DFT results

1. Mg$_2$PdPt (space group No. 139): revTPSS volume 15.5 Å^3/atom
2. MnSnVO6 (space group P312): r²SCAN+U+rVV10 volume 10.2 Å^3/atom
3. Y3InN4 (space group P2/m): DFT-r2SCAN volume 14.9 Å^3/atom
4. Ag$_3$ZnO$_2$ (space group No. 157): DFT-r2SCAN volume 14.2 Å^3/atom
5. Mg2CdFeSb8O24 (space group Pmmm): r²SCAN+U volume 11.6 Å^3/atom
6. TiNiGe (space group No. 186): DFT-r2SCAN volume 14.5 Å^3/atom
7. CuZn$_2$O$_3$ (space group No. 15): DFT-r2SCAN volume 11.1 Å^3/atom
8. Rb$_2$CuVO$_4$ (space group No. 62): DFT-r2SCAN volume 18.7 Å^3/atom
9. Sr$_4$O$_2$(SO$_4$)S (space group No. 4): DFT-r2SCAN volume 18.6 Å^3/atom
10. V$_4$O$_5$ (space group No. 87): DFT-r2SCAN volume 9.9 Å^3/atom
11. InTi$_2$RuO$_5$ (space group No. 11): r²SCAN+U volume 13.3 Å^3/atom
12. Ba$_2$Sr$_2$BeO$_5$ (space group No. 19): DFT-r2SCAN volume 17.5 Å^3/atom